First-principles data

OFR2 gives trigonal Ni3PtCo2 in P3m1 a mean density of states in a window of roughly ±0.4 eV centred on E_F of 1.181 states/eV per atom, a spin polarization near E_F of -68.61 % and a maximum local spin moment of 1.826 Bohr magnetons.
LDA predicts that rhombohedral Zn2PtPdO4 in R-3m (periodic 1/1 multilayer) has a mean density of states in a window of roughly ±0.4 eV centred on E_F of 0.617 states/eV per atom.
r²SCAN predicts that MoIrCo2 in Ama2 has a mean density of states in a window of roughly ±0.4 eV centred on E_F of 0.659 states/eV per atom, a spin polarization near E_F of -2.17 % and a maximum local spin moment of 1.231 Bohr magnetons.
GGA-PBEsol gives rhombohedral Pt4Ti in R-3m a mean density of states in a window of roughly ±0.4 eV centred on E_F of 1.024 states/eV per atom.
GGA-PBEsol gives tetragonal NiIr3La2As2P2 in P-4m2 (periodic 1/1 multilayer) a mean density of states in a window of roughly ±0.4 eV centred on E_F of 0.598 states/eV per atom.
LDA predicts that Sr2Ca2NiCo3 in Pmm2 (1 + 1 superlattice) has a mean density of states in a window of roughly ±0.4 eV centred on E_F of 1.121 states/eV per atom, a spin polarization near E_F of -34.28 % and a maximum local spin moment of 0.789 Bohr magnetons.
GGA-PBEsol gives LuTi2Ir2 in I4/mmm a mean density of states in a window of roughly ±0.4 eV centred on E_F of 0.844 states/eV per atom.
GGA-PBEsol gives CoIr2Si2 in P-3m1 a mean density of states in a window of roughly ±0.4 eV centred on E_F of 0.314 states/eV per atom, a polycrystalline shear modulus in the Voigt-Reuss-Hill approximation of 113.8 GPa, a Hill Young's modulus E_H of 295.8 GPa, a c11 of 383.0 GPa, a c12 of 187.2 GPa and a c13 of 160.9 GPa.
GGA-PBEsol gives tetragonal ordered HfTa0.5Nb0.5Cr4 in P-4m2 (periodic 1/1 multilayer) a mean density of states in a window of roughly ±0.4 eV centred on E_F of 0.755 states/eV per atom, a polycrystalline shear modulus in the Voigt-Reuss-Hill approximation of 85.73 GPa, a Hill Young's modulus E_H of 228.8 GPa, a Hill-averaged Poisson ratio of 0.334, a v_L (polycrystal) of 5.743 km/s and a transverse wave speed c_T in a polycrystalline solid of 2.866 km/s.
LDA gives orthorhombic PtW in Pmma a mean density of states in a window of roughly ±0.4 eV centred on E_F of 0.627 states/eV per atom.
r²SCAN gives monoclinic Sn2Ag3Cu3 in P2_1/m (periodic 2/2 multilayer) a mean density of states in a window of roughly ±0.4 eV centred on E_F of 0.266 states/eV per atom.
LAK gives orthorhombic Rh5Ru5Cr2 in Pmmm (periodic 1/1 multilayer) a mean density of states in a window of roughly ±0.4 eV centred on E_F of 1.092 states/eV per atom.
r²SCAN gives tetragonal Co2LaBC in I4mm a mean density of states in a window of roughly ±0.4 eV centred on E_F of 0.404 states/eV per atom.
r²SCAN gives orthorhombic In4Ir in Fmmm a mean density of states in a window of roughly ±0.4 eV centred on E_F of 0.561 states/eV per atom.
r²SCAN predicts that CoIr2PdSi2Ge2 in P1 (2 + 2 superlattice) has a mean density of states in a window of roughly ±0.4 eV centred on E_F of 0.272 states/eV per atom.
PBEsol+SOC predicts that tetragonal PtCo3 in I4/mmm has a mean density of states in a window of roughly ±0.4 eV centred on E_F of 1.185 states/eV per atom, a maximum local spin moment of 1.678 Bohr magnetons and a maximum magnitude of the site-projected orbital moment of 0.075 Bohr magnetons.